First-principles data

Crystal, Case, Functional, Remark, O K-edge absorption onset shift relative to the same atom without the defect [eV], E_centroid(with defect) − E_centroid(without defect) for the same atom's O K-edge absorption [eV]
amorphous In-Ga-Zn-O (In:Ga:Zn = 1:3:2), "O atom (neighbours Ga at 1.85 Å (which has 4 O), Zn at 2.07 Å (5 O), In at 2.09 Å (5 O); 2.43 Å from the defect) at an O vacancy (charge +2; the missing O was bonded to 1 In and 2 Ga; nearest metals Ga at 2.4 Å, In at 2.5 Å, Ga at 2.5 Å, Zn at 2.9 Å and Zn at 3.3 Å)", r2SCAN with half a core hole, such values missed their lab check; a learned potential made the glass, -0.99, -0.16